Computed values

Q: What does PET-MAD-S 1.6 (machine-learned potential) give for YSc2N3 (I4/mmm)?
A: The formation energy is -2.1 eV per atom.